compound & system & theory & remark & result \\
\hline
restructured form of amorphous SiO$_{2}$ with F & one impact of a neutral 25 eV Kr atom, normal incidence, aimed 0.1 Å from the highest Si atom, on a line passing 0.89 Å from an F 0.8 Å above the top and 0.10 Å from an Si 0.4 Å below the top, slab at 0 K, depths below the host's highest atom, negative above it & r2SCAN molecular dynamics & the total energy wasn't well conserved; one trajectory, not a mean; a learned potential made the glass & E$_{k}$(slab) after 347.7 fs 6.27 eV; E$_{k}$(slab) after 431.7 fs 5.20 eV \\
a-Si$_{3}$N$_{4}$ with F and NH (rearranged structure) & one impact of a neutral 15 eV Ar atom, normal incidence, b(H) = 1.77 Å and b(N) = 1.30 Å, with H 0.7 Å above the top and N at it, T$_{s}$ = 0 K, depth counted from the highest atom of the host, positive below & r2SCAN molecular dynamics & one trajectory, not a mean; a learned potential made the glass & E$_{k}$(slab) after 55.3 fs 5.43 eV; E$_{k}$(slab) after 76.3 fs 5.76 eV; E$_{k}$(slab) after 118.3 fs 5.22 eV; E$_{k}$(slab) after 137.8 fs 4.66 eV; E$_{k}$(slab) after 157.3 fs 4.39 eV; E$_{k}$(slab) after 196.3 fs 4.31 eV \\
bare Mo(110) slab & one impact of a neutral 25 eV He atom, incident perpendicular to a 0 K slab, targeted 0.1 Å from the uppermost Mo atom, undeflected path passing 0.10 Å from a top Mo atom and 1.47 Å from one 2.1 Å below the top, depths positive below and negative above the uppermost host atom & r2SCAN molecular dynamics & one trajectory, not a mean & E$_{k}$(slab) after 11.8 fs 3.53 eV; E$_{k}$(slab) after 13.8 fs 3.47 eV; E$_{k}$(slab) after 15.9 fs 3.38 eV; E$_{k}$(slab) after 57.6 fs 1.47 eV; E$_{k}$(slab) after 99.6 fs 1.22 eV \\
Si(100)-(2×1):Cl with one Cl per dimer Si atom & one impact of a neutral 25 eV Xe atom, normal incidence, impact parameter 1.91 Å to Si (1.2 Å below the top) and 0.14 Å to another Si (2.5 Å below the top), slab at 0 K, depths below the host's highest atom, negative above it & r2SCAN molecular dynamics & one trajectory, not a mean & E$_{k}$(slab) after 1.3 fs 0.00 eV; E$_{k}$(slab) after 11.6 fs 0.00 eV; E$_{k}$(slab) after 22.3 fs 0.01 eV; E$_{k}$(slab) after 33.2 fs 0.07 eV; E$_{k}$(slab) after 44.5 fs 0.47 eV; E$_{k}$(slab) after 56.1 fs 1.45 eV \\